Compound, System, Functional, Remark, Transition level above valence band of amorphous InGaZnO4 (+2/+1) [eV], Transition level above valence band of amorphous InGaZnO4 (+2/0) [eV]
V_O defect in the interface region of a-SiO₂ on a-InGaZnO₄, "site in the amorphous SiO₂ film, 0.3 Å off interface 1, bonds to 1 indium, 1 silicon and 1 zinc", DFT-r2SCAN, one site in one model; one charge is only metastable; a nearby site is lower; a lower state of another sort isn't counted; not converged with the cell's size; the same calculation in HSE06 missed its lab check, 1.89, 1.68